DFT results

clean rutile SnO2(110) slab, ordered monolayer of the carboxylic acid C9H18O2 (R-COOH → RCOO* + H*, R = octyl, H* on a surface anion) by r2SCAN+rVV10 on rev-vdW-DF2 geometries (remark: not checked against measurements; sensitive to the slab's thickness; a small difference, which magnifies errors; at one density or more, not every molecule is bonded to the surface; at one density or more, protons moved, so the layer isn't quite the equation's product) → energy change per molecule added on taking the packing density from 3.11 to 4.66 per nm² (negative if energy is released) -1.5 eV
clean rutile TiO2(110) slab, ordered monolayer of the amine C18H39N (R-NH2 → RNH2*, R = octadecyl) by optB88-vdW on rev-vdW-DF2 geometries (remark: not checked against measurements; sensitive to the slab's thickness; a small difference, which magnifies errors) → energy change per molecule added on taking the packing density from 2.61 to 3.49 per nm² (negative if energy is released) -2.9 eV